When monoclinic ReBa₂NaN₄ (P2₁/m) is calculated with r2SCAN shifted to the HSE06 gap, the onset of direct absorption at 1 per μm is 3.31 eV, the theoretical onset above band gap is 0.12 eV, the onset of direct absorption at 10 per μm is 3.93 eV, the direct absorption at 589 nm is 0.00 per μm and the efficiency of an ideal solar cell 0.5 μm thick by direct absorption is 2.1 %.

When Ca2TmPaO6 (R3) is calculated with r2SCAN shifted to the HSE06 gap (remark: 4f levels left out), the onset of direct absorption at 1 per μm is 5.57 eV, the theoretical onset above band gap is 0.16 eV, the onset of direct absorption at 10 per μm is 6.22 eV, the direct absorption at 589 nm is 0.00 per μm and the efficiency of an ideal solar cell 0.5 μm thick by direct absorption is 0.0 %.

We ran r2SCAN+rVV10 shifted to the HSE06 gap on C26H32Cl2MnN4O2 (P-1) and found that its onset of direct absorption at 1 per μm is 4.04 eV, its theoretical onset above band gap is 0.11 eV, its onset of direct absorption at 10 per μm is 5.02 eV, its direct absorption at 589 nm is 0.00 per μm and its efficiency of an ideal solar cell 0.5 μm thick by direct absorption is 0.0 %.

We ran r2SCAN shifted to the HSE06 gap + spin-orbit coupling on monoclinic PaRbGeO₅ (C2/c) and found that its onset of direct absorption at 1 per μm is 5.30 eV, its theoretical onset above band gap is 0.40 eV, its onset of direct absorption at 10 per μm is 5.96 eV, its direct absorption at 589 nm is 0.00 per μm and its efficiency of an ideal solar cell 0.5 μm thick by direct absorption is 0.0 %.

When orthorhombic PuSr₂O₄ (Pbam) is calculated with r2SCAN shifted to the HSE06 gap, the onset of direct absorption at 1 per μm is 3.55 eV, the theoretical onset above band gap is 0.06 eV, the onset of direct absorption at 10 per μm is 4.99 eV, the direct absorption at 589 nm is 0.00 per μm and the efficiency of an ideal solar cell 0.5 μm thick by direct absorption is 0.9 %.

When trigonal GaPmTeO₆ (P3̄1c) is calculated with r2SCAN shifted to the HSE06 gap (remark: 4f levels left out), the onset of direct absorption at 1 per μm is 5.64 eV, the theoretical onset above band gap is 0.36 eV, the onset of direct absorption at 10 per μm is 6.04 eV, the direct absorption at 589 nm is 0.00 per μm and the efficiency of an ideal solar cell 0.5 μm thick by direct absorption is 0.0 %.

We ran r2SCAN+U shifted to the HSE06 gap on monoclinic VMnBaF₇ (C2/c) and found that its onset of direct absorption at 1 per μm is 3.72 eV, its theoretical onset above band gap is 0.34 eV, its onset of direct absorption at 10 per μm is 7.53 eV, its direct absorption at 589 nm is 0.00 per μm and its efficiency of an ideal solar cell 0.5 μm thick by direct absorption is 0.7 %.

When triclinic C₂₄H₂₄Cl₂CuN₈O₁₀ (P1̄) is calculated with r2SCAN+rVV10 shifted to the HSE06 gap, the onset of direct absorption at 1 per μm is 4.09 eV, the theoretical onset above band gap is 0.80 eV, the onset of direct absorption at 10 per μm is 4.15 eV, the direct absorption at 589 nm is 0.00 per μm and the efficiency of an ideal solar cell 0.5 μm thick by direct absorption is 0.0 %.